DFT results

compound	space group	system	method	result
Zr8Fe3Pt	C222	+2.4% shear strain between [001] and [010]	DFT-r2SCAN	average nearest-neighbor distance 2.684 Å; min. Zr–1NN distance 2.623 Å; maximum distance from Zr to its first-shell neighbors 2.842 Å
Pt2PdCo2	C2/m, #12	at the lattice parameters of Co2PdNi2	DFT-PBEsol	average nearest-neighbor distance 2.437 Å; ⟨dNN⟩ (Pt site, 12-fold coordination) 2.545 Å